When interstitial Ru in diamond cubic Si (Fd-3m) (charge +1, spin 1/2, about D2d symmetry, nucleus: Si with 4 Si at 2.33 to 2.36 Å, 4.8 Å from the atom with the most spin, mean of 4 alike) is calculated with HSE06 (remark: the isotropic part lacks core polarization), the eigenvalue of A(²⁹Si) closest to zero is 4.11 MHz, the intermediate-magnitude principal value of the ²⁹Si hyperfine tensor is 4.24 MHz and the largest-magnitude principal value of the ²⁹Si hyperfine tensor is 4.71 MHz.